DFT results

bixbyite In2O3 in Ia-3, cubic, N–Ti complex (N(O)–Ti(In)), charge +3, spin 1/2, on the In site with 6 O at a mean 2.19 Å, about C1 symmetry, nucleus: O with 4 In at 2.09 to 2.30 Å, 3.24 Å from the atom with the most spin; r2SCAN on HSE06 geometries; oxygen-17 quadrupole coupling constant (QCC) -1.76 MHz; spin-up minus spin-down electron count in the atom's Voronoi cell 0.013 electrons
monoclinic HfO2 in P21/c, Al on Hf's site next to W on Hf's site, charge -1, spin 1, about C1 symmetry, nucleus: Al with 6 O at 1.85 to 2.12 Å, part of the defect, 3.35 Å from the atom with the most spin; PBEsol on HSE06 geometries (remark: the sign means little, as η is near 1); ²⁷Al quadrupolar coupling constant 2.53 MHz
HfN in Fm-3m, cubic, tantalum atoms randomly occupying hafnium lattice sites, 12.0 defects per 100 lattice sites, i.e. 24% of the Hf sublattice; PBEsol; typical Ta–Ta nearest-neighbor distance 3.02 Å; typical separation of Ta from its nearest Hf neighbour 3.08 Å; typical separation of Ta from its nearest N neighbour 2.20 Å; typical Hf–Hf nearest-neighbor distance 3.13 Å; typical separation of Hf from its nearest N neighbour 2.21 Å; typical N–N nearest-neighbor distance 3.11 Å
regular Si-Ge bond near the interface of SiO2 on Ge(001), 0.2 Å into the amorphous SiO2 from interface 2, total charge 0, reaction: Si-Ge + H2O → Si-OH + H-Ge; HISS (remark: one path at one site in one model; the bonds that change differ from those named; not checked against measurements); ETS − EIS 1.12 eV; barrier height for the reverse reaction 1.14 eV; reaction energy -0.02 eV
aqueous oxidation of the Si-As bond of SiH2(OH)-AsH2 (a cluster model of arsenic-doped silicon) by H2O2 with HF, 3 extra explicit H2O, preassociated etchant at 1 mol/L, multistep oxidation; r2SCAN-D4/SMD//B3LYP-D4 (remark: this method missed its lab check; no saddle was found, so a constrained structure stands in for it; in ωB97M-V/SMD it lies below a neighboring minimum, so is no barrier from that side); Gibbs free energy of the first transition state (Si-O bond formation and H transfer) relative to the separated reactants at 25 °C 46.2 kJ/mol
Mo vacancy (V_Mo) close to the interface between amorphous SiO2 and the underlying monolayer MoS2, 3.1 Å into the monolayer MoS2 from interface 2, at a site bonded to 6 S, Fermi level at the VBM of monolayer MoS2, against bcc Mo; HSE06+D3(BJ) (remark: one site in one model; a hybrid's energy for a metal is a doubtful reference; not checked against measurements); ΔEf, charge state -2 10.16 eV
otherwise adsorbate-free Ge(001)-(2×1), reaction F* + H* → HF(g) (recombinative desorption) at neighbouring atoms of two dimers in one row (Ge-F and Sn-H), 2.56 nm² surface cell; rev-vdW-DF2//r2SCAN+rVV10 (remark: not checked against measurements); ΔE to the non-interacting products (reaction energy) 0.72 eV; ΔEr to the adsorbed product state, prior to desorption 0.52 eV; desorption energy E_des (gaseous product) 0.20 eV
C2H5 adsorbed on Mo(110) precovered with 4.5 N(CH3)2 per nm², 1.12 nm² cell; r2SCAN+rVV10//rev-vdW-DF2 (remark: the same calculation in rev-vdW-DF2 missed its lab check on clean surfaces; the layer rearranges into a higher form than its reference, and a lower one may exist); E_f (vs. CH4(g), H2(g)) 1.08 eV; ΔE_ads relative to the clean surface (positive = weaker adsorption) 0.70 eV
amorphous In-Ga-Zn-O (In:Ga:Zn = 2:1:1), Zn atom (bonded to 4 O; 3.34 Å from the defect) at an O vacancy (charge 0; the missing O was bonded to 1 In and 2 Ga; nearest metals Ga at 1.1 Å, Ga at 1.7 Å, In at 2.6 Å, In at 3.0 Å and Zn at 3.3 Å); LAK on r2SCAN geometries (remark: such values missed their lab check; a learned potential made the glass); ⁶⁷Zn quadrupole coupling constant (C_Q) -18.1 MHz
intermediate of the gas-phase reaction Ru(EtCp)(dmpd) + Si(NH2)4 → Ru(dmpd)(NH2) + Si(NH2)3(cyclo[C(CH2CH3)CHCHCHCH]), singlet, with both the old and the new bonds; second reactant: a molecular model of an amino group; surface modeled: silicon nitride; dmpd: 2,4-dimethylpentadienyl; ωB97M-V//ωB97X-D3(BJ) (remark: not checked against measurements); relative enthalpy ΔH at 298 K (isolated reactants taken as zero) 167.3 kJ/mol
AlH2(N(CH3)3)/Ni2Al3(10-11) (Al-terminated); rev-vdW-DF2 (remark: this method missed its lab check); formation energy ΔEf with respect to solid aluminum and gaseous CH4, NH3 and H2 1.04 eV
hexagonal GaN, Li–Mg complex (Li(Ga)–Mg(Ga)), ground-state configuration in each charge state; r2SCAN (remark: the pair may not be bound; not checked against measurements); (−2/−3) level relative to the valence band maximum 1.47 eV; d(ET − EV)/dp, -2/-3 level 3 meV/GPa; pressure coefficient of the depth of the (-2/-3) charge transition level below the conduction band edge 33 meV/GPa